Calculated properties

- the gas-phase reaction Mo(MeCp)(CO)2(NO) + Si(NH2)4 → Mo(NH2)(CO)2(NO) + Si(NH2)3(cyclo[C(CH3)CHCHCHCH]), second reactant: a molecular model of an amino group; surface modeled: silicon nitride: ωB97X-D3(BJ) d(Mo-C) for the reacting bond of reactant 1 2.33 Å, Mayer bond order (MBO) of the reactive Mo–C bond in the first reactant 1.75, Hirshfeld charge of Mo in the first reactant 0.35 e, bond distance d(Si–N) (reactant 2, reacting bond) 1.72 Å, MBO of the reacting Si–N bond in reactant 2 1.18, Si Hirshfeld charge (reactant 2) 0.46 e
- isolated ZnO(11-20) slab of 10 cation planes built from the P6_3mc wurtzite phase, with 3 HF taken up on each face per 29 Å² cell: one-shot HSE06 on r2SCAN+rVV10 orbitals and geometries (remark: not checked against measurements; sensitive to the arrangement of H; the k-mesh can miss a band edge) average ionization potential of the two surfaces 7.96 eV, electron affinity χ (two-surface average) 4.98 eV, computed band gap (counting any surface states) 2.99 eV
- substitutional nitrogen impurity (N_O) in low-density (5.24 g cm⁻³) amorphous InGaZnO4, charge +1, as N bonded to an O, with O bonded to In at 2.11 Å, In at 2.27 Å, and N bonded to Ga at 1.86 Å, Ga at 1.87 Å: r²SCAN (remark: a learned potential made the glass) oxygen–nitrogen bond length 1.517 Å, harmonic frequency of the defect's highest localized mode with the host clamped 826 cm^-1, Bader charge of that O -0.89 e, Bader charge of that N -0.91 e
- elementary step H2O* + I* → HI* + OH* on Mo(110): harmonic transition-state theory on RPBE//rev-vdW-DF2 log10 of the forward rate constant in s⁻¹ at 200 °C, per site at unit coverages -1.9, log10 of the forward rate constant in s⁻¹ at 300 °C, per site at unit coverages 0.5, log10 of the forward rate constant in s⁻¹ at 400 °C, per site at unit coverages 2.2, log10 of the reverse reaction rate per site in s⁻¹ at unit coverages and 300 °C 10.8
- gas-phase ion-pair formation e⁻ + nPrOH → CH2CH2OH⁺ (rearranged) + CH3⁻ + e⁻, parent molecule: 1-propanol: CCSD(T)//ωB97X-D3(BJ) (remark: not checked against measurements) thermochemical threshold E_th(0 K) 10.15 eV
- 2H-WSe2, I substitutional on Se: r2SCAN+rVV10 iodine Bader net charge at a total defect charge of +1 -0.18 e, iodine Bader net charge at a total defect charge of 0 -0.24 e
- monoclinic HfO2 (P21/c), S on O's site next to a vacancy of O, in the lowest form on its migration path: HSE06 (remark: a rival form or path lies close; not checked against measurements) P_min (q = 0), lowest principal value of the elastic dipole tensor P_ij (P > 0 for expansion) -5.1 eV, middle principal value of the elastic dipole tensor P_ij at q = 0 (positive = expands the crystal) 3.9 eV, elastic dipole tensor, max. principal value (q = 0, > 0 for expansion) 20.7 eV
- adsorbate-free Ru(0001), Cl atom (in ClIn; bonded to In) of reacted InCl3 (split into ClIn (on Ru) and 2 × Cl (on Ru)), coverage 0.99 per nm²: r2SCAN on r2SCAN+rVV10 geometries (remark: other products may be lower) ground-state Bader charge of Cl -0.56 e
- clean copper (111) surface, reaction Ru(tmm)(CO)3 → Ru(CO)3* + tmm* (Ru(tmm)(CO)3 = tricarbonyl(trimethylenemethane)ruthenium) at a full inhibitor layer of benzenethiol (bound by PhSH → C6H5S* + ½ H2; 5.4 per nm²), less one molecule per cell,, 1.48 nm² cell, gas at 10 Pa: transition-state theory on r2SCAN+rVV10 (remark: not checked against measurements; a lower path may exist; from a constrained structure, not a true saddle; includes a rearrangement of the surface; the inhibitors move aside, over an unknown barrier; the top may be a constrained point on the way into the layer; with estimated vibrations) Arrhenius activation energy referenced to the adsorbed state at 250 °C 4.09 eV, log10(A / s⁻¹) for the reaction from the adsorbed state at 250 °C 13.0, log10 k_fwd (k_fwd in s⁻¹, adsorbed reactant) at 250 °C -26.3, log10 of the probability of reaction per gas-surface collision at 250 °C -40.8
- S segregant at the Ti-terminated Cu(111)/TiN(111) coincidence interface, one solute atom per 0.66 nm², matched at 4:3 surface cells, rotated by 30°, TiN strained by -2.4% and -2.4%: RPBE (remark: not checked against measurements; an idealized interface, with no sites tried inside the TiN) solute segregation energy to the lowest-energy site from a substitutional site in bulk Cu (negative if bound) -1.15 eV
- three-step thermal Rh ALD (Rh(C2H4)2(acac) → O2 → H2) on Rh(211), doses: 10 Pa for 2 s then 100 Pa for 10 s then 100 Pa for 10 s, with 5 s purges, acac: acetylacetonate: a mean-field microkinetic model on r2SCAN+rVV10//rev-vdW-DF2 (worse than guessing on published processes) (remark: this model missed its lab check; every site acts as a step edge in the model; the model has no sink for the precursor's carbon, so any that stays limits growth; saturation is unsure, as dense layers rebuild the surface; the slab's lower magnetic state isn't used; the window has gaps) low-temperature edge of the ALD window for temperatures scanned from 50 to 400 °C 75 °C
- solid Al2(C6H12NO)2(Me)4 (C6H12NO has SMILES CC([O-])=NC(C)(C)C), molecular crystal, space group C2: rev-vdW-DF2 D_calc 1.101 g/cc, unique-axis length 9.934 Å, lowest optical phonon frequency at q = 0 47 cm^-1
- transition state of the gas-phase reaction Hf(CH3O)3Cp + cyclo[NHSiH2NHSiH2] → Hf(NHSiH2NHSiH2(cyclo[CHCHCHCHCH]))(CH3O)3, singlet path; second reactant: a molecular model of a silazane ring of two Si; surface modeled: silicon nitride: ωB97X-D3(BJ) (remark: another of the model's groups binds in the highest saddle, which may lie too low) distance between the Hf and C atoms of the bond being broken 2.65 Å, Hf–C Mayer BO (bond being broken) 0.38, distance between the Si and N atoms of the bond being broken 1.88 Å, Si–N Mayer BO (bond being broken) 0.76, length of the developing hafnium–nitrogen bond 2.23 Å, forming-bond Hf-N Mayer BO 0.53
- the aqueous cleavage of the Si-N bond of Si(OH)3-NHSiF3 (a cluster model of silicon nitride) by F⁻, 3 further explicit waters, etchant at 1 mol/L, associative path: PBE0-D3(BJ)/SMD//B3LYP-D4 (remark: this method missed its lab check; ωB97M-V's Si-N barriers are far below those from measured etch rates) free energy of activation ΔG_act (25 °C, max. rise from reactants or any prior minimum) 70.0 kJ mol⁻¹, log10 of the pseudo-first-order Eyring rate constant per bond in s⁻¹ at 25 °C and 1 mol/L etchant 0.5
- bare monoclinic ZrO2(-111), etch step CH3F(g) → CH3 (on 1 O) + F (on 1 Zr) (CH3F breaking its C-F bond), 1.33 nm² cell: r2SCAN+rVV10 (remark: not checked against measurements) intrinsic activation energy (relative to the adsorbed reactant) 1.48 eV, transition-state energy relative to the separated reactants 0.74 eV, energy barrier for the back reaction 2.68 eV
- gas-phase dissociative ionization e⁻ + 1,3-C4F6 → CF2CFCFCF⁺ (rearranged) + F + 2 e⁻, parent molecule: hexafluoro-1,3-butadiene: ωB97M-V//ωB97X-D3(BJ) thermochemical threshold E_th(0 K) 12.53 eV
- isolated Co atom on unsupported graphene with a divacancy whose rim has 4 C sites occupied by O, where it lands, in a periodic sheet of 70 atoms: r2SCAN+rVV10 WF, atom side 4.12 eV
- amorphous InGaZnO_x (In/Ga/Zn molar ratio 3/1/1), 98 O atoms, defect-free, quenched sample 1: r²SCAN (remark: not checked against measurements; a learned potential made the glass) atom-to-atom spread (1σ) of the initial-state O 1s shift 0.34 eV, initial-state min(E_B) − ⟨E_B⟩ for O 1s -0.79 eV, largest upward shift of the O 1s core-level binding energy from its site-averaged value (initial-state model) 0.86 eV
- non-crystalline SiCN hydrogenated to 39 at.% H (cell formula Si36N22C28H54), reaction Si-H + HCl → Si-Cl + H2 of one molecule with one Si-H bond, at one 1.49 Å bond picked as typical, with the attacked Si bonded to 2 H and 2 C, and the leaving H to 1 Si: r2SCAN+rVV10 (remark: this method missed its lab check on reaction energies; the glass is a bond-switching model) ΔG of reaction with the byproduct outgassed at 25 °C, 1 bar per gas -0.92 eV, ΔG of reaction with the byproduct outgassed at 400 °C, 1 bar per gas -0.82 eV, ΔG of reaction with the byproduct outgassed at 900 °C, 1 bar per gas -0.72 eV
- SrHfO3 in its perovskite form, (110) film at +2% biaxial strain, space group Pnma, pseudocubic axes a ≤ b, single domain at 0 K and fixed strain: r2SCAN+rVV10 with PBEsol's Born charges and ε∞ (remark: not checked against measurements) cross-plane relative permittivity ε_r from the D–E chord between ±1 MV/cm 26.7, induced out-of-plane polarisation at a field of 1 MV/cm 2.27 μC/cm2, out-of-plane energy storage density at 1 MV/cm 1.14 J/cm³
- anatase TiO2 (I4_1/amd), interstitial P: DD-RSH-CAM (remark: this charge state isn't settled) nearest-neighbour P–O distance, charge state +5 1.56 Å, nearest-neighbour P–O distance, charge state +4 1.56 Å
- hydrogenated amorphous silicon carbide (SiC:H) with 42% H (modelled as Si40C44H60), reaction Si-CH3 + NH3 → Si-NH2 + CH4 of one molecule with one Si-CH3 bond, at one 1.87 Å bond picked for a low transition state, with the attacked Si bonded to 1 H and 3 C, and the leaving C to 3 H and 1 Si at angles of 107°, 112° and 114° to the bond, with the molecule beside it, before it reacts: r2SCAN+rVV10 (remark: the glass is a bond-switching model) Si–C distance (attacked atom to leaving atom) 1.88 Å, distance of the molecule's nitrogen atom from the attacked silicon atom 3.21 Å, distance d(N–H) between the molecule's N and the H being transferred 1.02 Å, d(C_leaving–H_transferred) 2.84 Å
- GaMe3 adsorbed on amorphous SiO2 with 4.1 Si-CH3 per nm², coverage 0.69 per nm², intact: rev-vdW-DF2//r2SCAN+rVV10 (remark: not checked against measurements; one small patch, and a learned potential made the glass; at best metastable, as a reacted form is lower in r2SCAN+rVV10) E_ad (negative values indicate attraction to the surface) -0.51 eV
- rutile GeO2 (P4_2/mnm), Ti substitutional on Ge, charge 0, atom: Ge with 6 O at 1.87 to 1.91 Å, 2.9 Å from the defect: PBEsol ΔSCF on r2SCAN geometries (remark: such values missed their lab check) binding-energy shift of the Ge 2p photoemission peak from its position in the defect-free material -0.04 eV
- AlHI2 adsorbate on the Al/Ir-terminated IrAl(110) facet: optB88-vdW//rev-vdW-DF2 (remark: the same calculation in rev-vdW-DF2 missed its lab check; a bond is so stretched that an adsorbate may be little more than its pieces; some starts fell apart, so it may be short-lived) adsorption energy, with more negative values meaning stronger binding -3.21 eV, formation energy relative to Al(s), HI(g) and H2(g) -4.85 eV
- pair of neutral B and Ir atoms in vacuum, lowest electronic state found, head-on collision, by centre-of-mass energy: scalar-relativistic CCSD(T) (remark: not checked against measurements; lacks spin-orbit coupling, which matters here) closest-approach distance at 1 eV 1.328 Å, closest-approach distance at 3 eV 1.285 Å, closest-approach distance at 10 eV 1.182 Å, closest-approach distance at 30 eV 1.029 Å, closest-approach distance at 100 eV 0.822 Å, closest-approach distance at 300 eV 0.619 Å
- Ti(NH3)Br3 adsorbed on N/Ti-terminated TiN(100): RPBE//rev-vdW-DF2 (remark: the same calculation in rev-vdW-DF2 missed its lab check) E_form using solid Ti and HBr, NH3 and H2 gases as references -5.22 eV
- LaScO3 in its perovskite form, (001) film at -3% biaxial strain, space group P21/m, pseudocubic axes a ≤ b: LDA (remark: the same calculation in PBEsol on the r2SCAN+rVV10 structure missed its lab check) electronic dielectric constant along a 5.19, clamped-ion permittivity along the b axis 5.04, optical permittivity ε_∞ along c 5.19
- Si, complex of a substitutional Sb impurity and a Si vacancy, charge -2, spin 1/2, about D3d symmetry, nucleus: Sb with 6 Si at 2.82 to 2.83 Å, part of the defect, 2.82 Å from the atom with the most spin: DD-PBE0 on HSE06 geometries (remark: probably depends on the cell's size; sensitive to the k-mesh; the isotropic part lacks core polarization) isotropic part of the ¹²¹Sb hyperfine tensor 4605 MHz, anisotropic HFCC A_dip(¹²¹Sb) (with A∥ = A_iso + 2A_dip) -4.56 MHz
- gas-phase reaction SnMe3(OEt) → SnHMe3 + MeCHO: r2SCAN-D4//PBE0-D3(BJ) (remark: not checked against measurements) enthalpy of activation at 298 K (one step) 184.3 kJ mol⁻¹
- amorphous MoO3 with 4.1 OH per nm² (a model of molybdenum's native oxide), trichloro(cyclopentadienyl)hafnium adsorbed, 1.46 nm² cell: r2SCAN+rVV10 (remark: not checked against measurements; one patch of a glass that a learned potential made) molecular adsorption energy (negative if bound) -1.13 eV
- Si(NCO) → Si + NCO (gas phase): PBE0-D3(BJ)//ωB97X-D3(BJ) (remark: not checked against measurements) bond dissociation energy (BDE) at 0 K 4.70 eV